Simulation summary

Zn₃IrSr₂Ge₄ in P4̄m2, Mössbauer hyperfine parameters of 193Ir
functional: DFT-r2SCAN
Ir isomer shift relative to Ir metal: -0.39 mm/s

BaIr6Al12 in R-3m, 193Ir Mössbauer spectrum
functional: DFT-r2SCAN
Ir isomer shift relative to Ir metal: 0.71 mm/s

Sc3Ru2Ir in P4/mmm, 193Ir Mössbauer spectrum
functional: DFT-r2SCAN
Ir isomer shift relative to Ir metal: 1.13 mm/s

AgIrCs₂H₆ in P3̄m1, Mössbauer hyperfine parameters of 193Ir
functional: DFT-r2SCAN
Ir isomer shift relative to Ir metal: 0.09 mm/s

GaIr₃La₂ in R3̄m, Mössbauer hyperfine parameters of 193Ir
functional: DFT-r2SCAN
Ir isomer shift relative to Ir metal: 0.49 mm/s

IrTmGe in Pnma, Mössbauer hyperfine parameters of 193Ir
functional: DFT-r2SCAN
Ir isomer shift relative to Ir metal: 0.01 mm/s

Pt₂IrMg₃ in Cmmm, Mössbauer hyperfine parameters of 193Ir
functional: DFT-r2SCAN
Ir isomer shift relative to Ir metal: -0.44 mm/s

Pd₃IrY₄ in Pmm2, Mössbauer hyperfine parameters of 193Ir
functional: DFT-r2SCAN
Ir isomer shift relative to Ir metal: 2.11 mm/s

Ba3Ir2O7 in I4/mmm, 193Ir Mössbauer spectrum
functional: DFT-r2SCAN
Ir isomer shift relative to Ir metal: -1.53 mm/s

IrRhLaO₆ in P3̄1c, Mössbauer hyperfine parameters of 193Ir
functional: DFT-r2SCAN
Ir isomer shift relative to Ir metal: 0.23 mm/s

Zn₂Ir₂Co₂TaHf in P4̄m2, Mössbauer hyperfine parameters of 193Ir
functional: DFT-r2SCAN
Ir isomer shift relative to Ir metal: 1.08 mm/s

IrCrTaTi in F4̄3m, Mössbauer hyperfine parameters of 193Ir
functional: DFT-r2SCAN
Ir isomer shift relative to Ir metal: 1.94 mm/s
Ir Mössbauer ΔEQ: 0.00 mm/s

Ir₆Nb₇ in R3̄m, Mössbauer hyperfine parameters of 193Ir
functional: DFT-r2SCAN
Ir isomer shift relative to Ir metal: 1.39 mm/s

PtIrRuTi in Pmmm, Mössbauer hyperfine parameters of 193Ir
functional: DFT-r2SCAN
Ir isomer shift relative to Ir metal: 0.84 mm/s

Sr2Ni2Ir in Immm, 193Ir Mössbauer spectrum
functional: DFT-r2SCAN
Ir isomer shift relative to Ir metal: 1.83 mm/s

IrNi₂La₆ in P2₁/c, Mössbauer hyperfine parameters of 193Ir
functional: DFT-r2SCAN
Ir isomer shift relative to Ir metal: 3.92 mm/s

In₂Ir₄EuGe₄ in I4̄2m, Mössbauer hyperfine parameters of 193Ir
functional: DFT-r2SCAN
Ir isomer shift relative to Ir metal: -0.36 mm/s

Y5Ir4Si10 in P4/mbm, 193Ir Mössbauer spectrum
functional: DFT-r2SCAN
Ir isomer shift relative to Ir metal: 0.49 mm/s

ScIr4Zn8 in I4/mmm, 193Ir Mössbauer spectrum
functional: DFT-r2SCAN
Ir isomer shift relative to Ir metal: -0.35 mm/s

Pd₃IrSr₂As₄ in P4̄m2, Mössbauer hyperfine parameters of 193Ir
functional: DFT-r2SCAN
Ir isomer shift relative to Ir metal: -0.73 mm/s

Y3Ir2PdIn3 in P-62m, 193Ir Mössbauer spectrum
functional: DFT-r2SCAN
Ir isomer shift relative to Ir metal: 1.23 mm/s

GaZn₂Ir₂NiZr₃ in Amm2, Mössbauer hyperfine parameters of 193Ir
functional: DFT-r2SCAN
Ir isomer shift relative to Ir metal: 1.91 mm/s

Zn₂AgIr in P4/mmm, Mössbauer hyperfine parameters of 193Ir
functional: DFT-r2SCAN
Ir isomer shift relative to Ir metal: -1.07 mm/s

half-Heusler IrMnSb, Mössbauer hyperfine parameters of 193Ir
functional: DFT-r2SCAN
Ir isomer shift relative to Ir metal: 0.31 mm/s
Ir Mössbauer ΔEQ: 0.00 mm/s